First-principles data

Bi2O5Te (Aem2, #39), gap: HSE06, wavelength: 633, thickness: 500 by r2SCAN with independent particles and HSE06's gap, at 633 nm → sub-direct-gap refractive index n(633 nm) 2.255, birefringence at 633 nm (if below the direct band gap) 0.059